the elementary step HCOOH* → HCO* + OH* on Ru(10-15) at an O precoverage of 8.9 nm⁻² (1.35 nm² of surface per periodic cell) was studied in r²SCAN+rVV10//rev-vdW-DF2 (remark: the same calculation in rev-vdW-DF2 missed its lab check on clean surfaces' barriers; the barrier may be too high, as the path starts above the reactants' lowest state; the layer rearranges into a higher form than its reference, and a lower one may exist; the search may have missed a lower arrangement of the layer; any barrier to entering the layer is left out), where its transition-state energy relative to the gas-phase reactant equals 0.14 eV.